Simulation summary

r2SCAN gives CuAg2Au5 in No. 139 a volume of 16.8 Å³/atom.